Simulation summary

Task: estimate the HSE result for Sr$_{3}$Ga$_{2}$P$_{4}$ (space group Pnnm, #58).
Answer: calculated band gap E$_{g}$ 1.19 eV

Q: What does r2SCAN+rVV10 give for KSbO$_{3}$ (space group R$\bar{3}$, #148)?
A: The net magnetic moment μ is 0.00 Bohr magnetons per atom.

Q: What does HSE give for Zr2IBr3 (space group Pm)?
A: The calculated band gap E$_{g}$ is 0.38 eV.

Task: estimate the GGA-PBE result for L21 ScCu$_{2}$Al.
Answer: crystal density 5.52 g/cm3, formation energy ΔE$_{cp}$ relative to the most competing phases -39 meV atom⁻¹, E$_{coh}$ 4.07 eV/atom and density of states at the Fermi level 0.40 per eV per atom

Q: What does r²SCAN give for Co$_{2}$NiAl$_{4}$ (space group P4/mmm, #123)?
A: The mean atomic volume is 12.9 A^3/atom.

Task: estimate the GGA-PBEsol result for IrOsO$_{4}$ (space group I4$_{1}$md, #109).
Answer: E$_{f}$ -0.95 eV/atom

Task: estimate the HSE result for MnPd$_{2}$F$_{6}$ (space group P4$_{2}$/mnm, #136).
Answer: E$_{f}$ -1.90 eV/atom

Q: What does GGA-PBE give for YFe$_{4}$ (space group I4/mmm, #139)?
A: The crystal density is 7.03 g/cm3, the E$_{coh}$ is 4.75 eV/atom and the density of states at the Fermi level is 0.69 per eV per atom.

Q: What does r2SCAN+rVV10 give for Cs$_{4}$CoO$_{2}$Te (space group Immm, #71)?
A: The mean atomic volume is 46.8 A^3/atom.

Q: What does r²SCAN give for Sc3Bi (space group Pm-3m)?
A: The mean atomic volume is 23.9 A^3/atom.

Q: What does a learned potential, harmonic, on a structure that the potential relaxed and DFT didn't give for NaZnF$_{3}$ (space group Im$\bar{3}$, #204)?
A: The wavenumber of the lowest-lying q = 0 optical phonon computed with an ML potential (negative for an unstable mode) is -58 cm⁻¹, the highest Γ-point phonon frequency without LO-TO splitting (machine-learning potential) is 515 cm⁻¹, the lowest cell-doubling zone-boundary phonon frequency (MLIP, imaginary modes shown as negative) is -62 cm⁻¹, the MLIP minimum phonon frequency ω$_{min}$ (negative if imaginary, otherwise 0) is -62 cm⁻¹ and the upper limit of the phonon spectrum predicted by an ML potential is 546 cm⁻¹.

Q: What does r2SCAN+U give for Ni$_{2}$O$_{2}$(OH) (space group Cmc2$_{1}$, #36)?
A: The crystal density is 5.29 g/cm3 and the formation energy ΔE$_{cp}$ relative to the most competing phases is 31 meV atom⁻¹.

Q: What does r²SCAN give for InVMoO$_{7}$ (space group P6$_{3}$, #173)?
A: The crystal density is 3.27 g/cm3, the formation energy ΔE$_{cp}$ relative to the most competing phases is 14 meV atom⁻¹ and the E$_{coh}$ is 5.44 eV/atom.

Task: estimate the r2SCAN+rVV10 result for CrSnF$_{8}$ (space group Cmmm, #65).
Answer: E$_{f}$ -2.67 eV/atom

Task: estimate the HSE result for BaSmMn$_{2}$O$_{5}$ (space group P4/nmm, #129) (remark: 4f moments left out).
Answer: largest atom-resolved magnetic moment 3.93 Bohr magnetons and saturation magnetization 0.00 T

Task: estimate the r²SCAN result for TiPtAs (space group Pnma, #62).
Answer: crystal density 11.10 g/cm3, formation energy ΔE$_{cp}$ relative to the most competing phases 181 meV atom⁻¹, E$_{coh}$ 5.17 eV/atom and density of states at the Fermi level 0.29 per eV per atom

Q: What does r²SCAN give for Ta2W3Si4 (space group P21/c)?
A: The calculated band gap E$_{g}$ is 0.00 eV.

Q: What does r2SCAN+rVV10 give for TlZn$_{4}$AsSe$_{4}$ (space group Imm2, #44)?
A: The crystal density is 5.94 g/cm3, the formation energy ΔE$_{cp}$ relative to the most competing phases is 69 meV atom⁻¹ and the E$_{coh}$ is 2.90 eV/atom.

Task: estimate the r²SCAN result for Sr$_{4}$Fe$_{3}$CrO$_{8}$ (space group I4/mmm, #139).
Answer: net magnetic moment μ 0.00 Bohr magnetons per atom

Q: What does optB86b-vdW give for 1T-GeS2 (space group P-3m1)?
A: The crystal density is 3.82 g/cm3.
Measurements on GeS2 (phase not stated) find a density of 2.94 g/cm³ (287 K).

Q: What does GGA-PBE give for Cs$_{6}$SnI$_{2}$ (space group Fm$\bar{3}$m, #225)?
A: The E$_{f}$ is -0.54 eV/atom.

Q: What does r2SCAN+rVV10 give for Ba$_{3}$Mn$_{9}$Sb$_{2}$As$_{6}$ (space group I$\bar{4}$m2, #119)?
A: The mean atomic volume is 23.4 A^3/atom.

Q: What does r2SCAN+rVV10 give for LiSrLaF$_{6}$ (space group P3, #143)?
A: The bulk elastic modulus is 65 GPa.

Task: estimate the r²SCAN result for Na$_{2}$BaCu$_{2}$As$_{2}$ (space group Pm, #6).
Answer: mean atomic volume 26.3 A^3/atom